According to r²SCAN+rVV10, the reconstructed C54 TiSi2(001) slab with 7.7 O per nm² adsorbed (1.57 nm² slab cell) (remark: a rebuilt layer, which a real surface needn't reach; from a provisional projection) has an ICOHP_avg of unbroken back bonds to Si and Ti (pre-modification, surface Ti that bonds to 1 added O) of -1.75 eV and a ⟨ICOHP⟩ after modification (intact back bonds to Si and Ti, surface Ti with 1 added O) of -1.61 eV.